Calculated properties

HSE06 ΔSCF on r2SCAN+rVV10 geometries predicts that a Hf atom (bonded to 3 N and 5 C, and to O of the surface) of intact adsorbed HfCp(NMe2)3 on amorphous InGaZnO4 with 6.9 OH per nm² (coverage 0.86 per nm²) (remark: not checked against measurements; one small patch, and a learned potential made the glass; the surface is metastable, as it has a lower form; less sure for a transition metal in a compound) has a Hf 4f7/2 core-electron binding energy shift (ΔCEBE) from Hf attached to 3 N and 5 C in gaseous (C5H5)Hf[N(CH3)2]3 of 0.46 eV.

harmonic transition-state theory on optB88-vdW//rev-vdW-DF2 predicts that the reaction Al(N(CH3)2)(Cp)* → Al(Cp)* + N(CH3)2* on Al/Rh-terminated RhAl(110) (remark: the same calculation in rev-vdW-DF2 missed its lab check on barriers) has a log10 of the forward rate constant in s⁻¹ at 200 °C of 6.1, a log10 of the forward rate constant in s⁻¹ at 300 °C of 7.2, a log10 of the forward rate constant in s⁻¹ at 400 °C of 8.0 and a log10 of the reverse rate constant in s⁻¹ at 300 °C, per site at unit coverages of 8.1.

r2SCAN+rVV10 predicts that a ferroelectric o-phase (Pca21) Hf0.5Zr0.5O2 (001) layer between two grounded W (110) contacts (thickness 8 cation layers, ordered alloy, bcc-W strained to the film's in-plane lattice, single domain, abrupt interfaces, cubic fluorite as the polarization reference, top interface enriched by 1/2 N per outermost cation, polarization pointing up) (remark: not checked against measurements) has a change in electron barrier height at the top interface relative to the stoichiometric interface of -0.06 eV.

optB88-vdW//rev-vdW-DF2 predicts that Si3H8 adsorbed on the O-precovered (12.1 nm⁻²), Si-terminated (112) surface of tetragonal MoSi2 (lateral cell area: 1.24 nm²) (remark: the same calculation in rev-vdW-DF2 missed its lab check on clean surfaces; the surface itself rearranges; the layer has a lower arrangement that the search missed; may include a further rebuilding of the surface) has an adsorption energy ΔE_ads (exothermic negative) of -0.93 eV.

r2SCAN-D4/SMD//B3LYP-D4 predicts that aqueous-phase scission of the silicon–oxygen bond in Si(OH)3-OSiH3 (a molecular model for SiO2) by the NH2O⁻ ion (3 additional explicit water molecules, 1 M etchant, associative mechanism) (remark: this method missed its lab check) has a Gibbs free energy barrier at 25 °C (largest rise from the reactants or any preceding minimum) of 60.3 kJ/mol and a log10 of the per-bond transition state theory rate in s⁻¹ at 25 °C in 1 M etchant of 2.2.

r2SCAN ΔSCF on r2SCAN+rVV10 geometries gives a C atom (bonded to 3 H and N; one of 4 alike) of intact adsorbed W(NtBu)2(NMe2)2 on bare α-Al2O3(0001) (coverage 0.73 per nm²) (remark: not checked against measurements) a core-level C 1s binding-energy shift (relative to C bonded to 3 H and N in gaseous W(NtBu)2(NMe2)2) of -0.02 eV, an initial-state part of the C 1s shift (relative to C bonded to 3 H and N in gaseous W(NtBu)2(NMe2)2) of 0.88 eV and a final-state (screening) part of the C 1s shift (relative to C bonded to 3 H and N in gaseous W(NtBu)2(NMe2)2) of -0.90 eV.

harmonic transition-state theory on optB88-vdW//rev-vdW-DF2 gives AlHCl2(a) → AlCl2(a) + H(a) on the Al-terminated (100) face of RuAl (remark: the same calculation in rev-vdW-DF2 missed its lab check on barriers) a log10 of the forward rate constant in s⁻¹ at 200 °C of 2.6, a log10 of the forward rate constant in s⁻¹ at 300 °C of 4.6, a log10 of the forward rate constant in s⁻¹ at 400 °C of 6.0, a log10 of the reverse rate constant in s⁻¹ at 300 °C, per site at unit coverages of 10.9 and a common logarithm of the reaction probability per molecule striking the surface from the gas at 300 °C of 0.0.

RPBE//rev-vdW-DF2 predicts that an adlayer of MeCp on Hf/N-terminated HfN(100) (lateral cell area: 1.03 nm²) (remark: not checked against measurements) has an E_f per adsorbate at 1.0 nm⁻² (average, referenced to CH4(g) and H2(g)) of 6.42 eV and an E_f per adsorbate at 1.9 nm⁻² (average, referenced to CH4(g) and H2(g)) of 6.42 eV.

r2SCAN+rVV10 gives benzene adsorbed on bare Cu(111) (coverage 1.14 per nm², intact) a deformation energy of the surface of 0.03 eV, an adsorbate contribution to the deformation energy of 0.01 eV, an adsorbate-surface interaction energy E_int at the adsorbed geometry of -0.83 eV and a change in nonlocal dispersion energy on adsorption of -0.52 eV.

a mean-field microkinetic model on rev-vdW-DF2 (worse than guessing on published processes) predicts that thermal ALD of NiAl on Al/Ni-terminated NiAl(110) from Ni(tmeda)Cl2, then Al(CH3)2Cl, then H2 (doses: 10 Pa for 2 s then 100 Pa for 10 s then 100 Pa for 10 s, with 5 s purges, tmeda: tetramethylethylenediamine) (remark: this model missed its lab check; the model has no sink for the precursor's carbon, so any that stays limits growth; no growth of NiAl, with solid AlN favoured; that may be false, as this functional puts deposition too far uphill; a gap in growth may be false, as a full layer can jam in the model) has a net Al atom uptake per ALD cycle at 200 °C of 0.00 atoms/nm² and a net Ni atom uptake per ALD cycle at 200 °C of 0.00 atoms/nm².

r²SCAN predicts that an In atom (bonded to 7 O; to 6 O without the defect; 3.98 Å from the defect) at an O vacancy (charge 0; the missing O was bonded to 2 In and 1 Ga; nearest metals In at 1.5 Å, In at 1.8 Å, Ga at 1.9 Å, Ga at 3.5 Å and In at 3.6 Å) in amorphous In-Ga oxide (In:Ga = 2:1) (remark: not checked against measurements; a learned potential made the glass; with the core hole its sign may differ) has an initial-state ΔBE(In 1s) vs. the In mean in the defect-free film of 0.10 eV and a defect-induced initial-state shift in the In 1s binding energy of the same atom of 0.08 eV.

ωB97M-V/SMD//B3LYP-D4 with no outer waters predicts that the aqueous conversion of [Mg(H3SiO4)(H2O)5]⁺ (octahedral, singlet, ligand bound by 1 O, protonated at O ×3) to [Mg(H3SiO4)(H2O)4]⁺ (octahedral, singlet, ligand bound by 1 O and 1 OH, protonated at O ×2 and coordinated O) (balanced by liquid water; ligand, in any protonation state: silicate) (remark: not checked against measurements) has a ΔG° at 25 °C of 14.3 kJ/mol.